According to r2SCAN+rVV10, CdNaCsS2 [I-4m2, tetragonal] has a B/G ratio of 1.79, a longitudinal sound velocity of 3.39 km/s, a shear sound velocity of 1.92 km/s, a Debye sound velocity v_D of 2.13 km/s, a Debye temperature of 211 K and a minimum lattice thermal conductivity of 0.44 W/(m K).

According to r2SCAN+rVV10, LiRbCl2 [Cmcm, orthorhombic] has a B/G ratio of 2.12, a longitudinal sound velocity of 3.75 km/s, a shear sound velocity of 2.02 km/s, a Debye sound velocity v_D of 2.25 km/s, a Debye temperature of 226 K and a minimum lattice thermal conductivity of 0.49 W/(m K).

At the r2SCAN meta-GGA level, CuRu5Si4 [P4/mmm, tetragonal] (remark: metallic, and in good metals electrons carry most of the heat) shows a B/G ratio of 2.53, a longitudinal sound velocity of 6.56 km/s, a shear sound velocity of 3.34 km/s, a Debye sound velocity v_D of 3.74 km/s, a Debye temperature of 481 K and a minimum lattice thermal conductivity of 1.4 W/(m K).

At the r2SCAN meta-GGA level, IrRh3Y2Ge4 [P-4m2, tetragonal] (remark: metallic, and in good metals electrons carry most of the heat) shows a B/G ratio of 2.00, a longitudinal sound velocity of 5.20 km/s, a shear sound velocity of 2.85 km/s, a Debye sound velocity v_D of 3.18 km/s, a Debye temperature of 365 K and a minimum lattice thermal conductivity of 0.90 W/(m K).

According to r2SCAN meta-GGA, Sc4Ni2CuAg [R-3m] (remark: metallic, and in good metals electrons carry most of the heat) has a B/G ratio of 2.82, a longitudinal sound velocity of 5.17 km/s, a shear sound velocity of 2.54 km/s, a Debye sound velocity v_D of 2.85 km/s, a Debye temperature of 330 K and a minimum lattice thermal conductivity of 0.86 W/(m K).

According to r2SCAN meta-GGA, Ca4Pd3Au [P4/mmm] (remark: metallic, and in good metals electrons carry most of the heat) has a B/G ratio of 2.28, a longitudinal sound velocity of 3.86 km/s, a shear sound velocity of 2.03 km/s, a Debye sound velocity v_D of 2.27 km/s, a Debye temperature of 241 K and a minimum lattice thermal conductivity of 0.56 W/(m K).

At the r2SCAN+rVV10 level, SnGeS2 [Pmn21, orthorhombic] shows a B/G ratio of 1.38, a longitudinal sound velocity of 3.67 km/s, a shear sound velocity of 2.23 km/s, a Debye sound velocity v_D of 2.46 km/s, a Debye temperature of 259 K and a minimum lattice thermal conductivity of 0.56 W/(m K).

At the r2SCAN meta-GGA level, ZnK2H4 [Pnma, orthorhombic] shows a B/G ratio of 1.45, a longitudinal sound velocity of 4.11 km/s, a shear sound velocity of 2.46 km/s, a Debye sound velocity v_D of 2.73 km/s, a Debye temperature of 321 K and a minimum lattice thermal conductivity of 0.79 W/(m K).

At the r2SCAN meta-GGA level, Ti3La4O12 [R-3, rhombohedral] shows a B/G ratio of 2.11, a longitudinal sound velocity of 6.52 km/s, a shear sound velocity of 3.51 km/s, a Debye sound velocity v_D of 3.92 km/s, a Debye temperature of 505 K and a minimum lattice thermal conductivity of 1.4 W/(m K).

At the r2SCAN+rVV10 level, BeMgTe2 [I-42d, tetragonal] shows a B/G ratio of 2.12, a longitudinal sound velocity of 4.25 km/s, a shear sound velocity of 2.29 km/s, a Debye sound velocity v_D of 2.55 km/s, a Debye temperature of 252 K and a minimum lattice thermal conductivity of 0.54 W/(m K).

According to r2SCAN meta-GGA, In4Rh3Ru [P4/mmm, tetragonal] (remark: metallic, and in good metals electrons carry most of the heat) has a B/G ratio of 2.27, a longitudinal sound velocity of 5.02 km/s, a shear sound velocity of 2.64 km/s, a Debye sound velocity v_D of 2.96 km/s, a Debye temperature of 346 K and a minimum lattice thermal conductivity of 0.89 W/(m K).

At the r2SCAN+rVV10 level, BiSr8Sb5 [I-4, tetragonal] (remark: metallic, and in good metals electrons carry most of the heat) shows a B/G ratio of 1.97, a longitudinal sound velocity of 3.43 km/s, a shear sound velocity of 1.89 km/s, a Debye sound velocity v_D of 2.10 km/s, a Debye temperature of 191 K and a minimum lattice thermal conductivity of 0.37 W/(m K).

At the r2SCAN meta-GGA level, scheelite-type KTcO4 [I41/a] shows a B/G ratio of 1.91, a longitudinal sound velocity of 3.59 km/s, a shear sound velocity of 1.99 km/s, a Debye sound velocity v_D of 2.22 km/s, a Debye temperature of 258 K and a minimum lattice thermal conductivity of 0.64 W/(m K).

According to r2SCAN meta-GGA, Mo2Pr2C3 [P21/c, monoclinic] (remark: metallic, and in good metals electrons carry most of the heat) has a B/G ratio of 2.33, a longitudinal sound velocity of 5.64 km/s, a shear sound velocity of 2.94 km/s, a Debye sound velocity v_D of 3.29 km/s, a Debye temperature of 388 K and a minimum lattice thermal conductivity of 1.0 W/(m K).

According to r2SCAN+U, NbCr2Ba3O9 [P-3m1, trigonal] (remark: metallic, and in good metals electrons carry most of the heat) has a B/G ratio of 1.60, a longitudinal sound velocity of 6.93 km/s, a shear sound velocity of 4.05 km/s, a Debye sound velocity v_D of 4.49 km/s, a Debye temperature of 572 K and a minimum lattice thermal conductivity of 1.5 W/(m K).

At the r2SCAN meta-GGA level, Ir2VNbGe2 [Pm, monoclinic] shows a B/G ratio of 2.60, a longitudinal sound velocity of 5.31 km/s, a shear sound velocity of 2.68 km/s, a Debye sound velocity v_D of 3.00 km/s, a Debye temperature of 347 K and a minimum lattice thermal conductivity of 0.90 W/(m K).